DFT results

Compound  System  Functional  Remark  Site spin magnetisation (Voronoi-cell integration) [electrons]
Si (elemental silicon)  germanium–zinc defect pair (Ge_{Si}–Zn_{Si}), charge -1, spin 1/2, about Cs symmetry, nucleus: Si with 4 Si at 2.36 Å, 3.81 Å from the atom with the most spin, mean of 2 alike  PBEsol on HSE06 geometries  sensitive to the k-mesh  0.031
monoclinic hafnium(IV) oxide  hafnium monovacancy (V_{Hf}), charge -3, spin 1/2, about C1 symmetry, nucleus: Hf with 7 O at 2.05 to 2.25 Å, 4.05 Å from the atom with the most spin  r2SCAN on HSE06 geometries  this charge is never the stable one  0.007